According to rVV10, tetragonal La10OSe14 (space group I41/acd, no. 142) has a ΔHf of -2.16 eV/atom.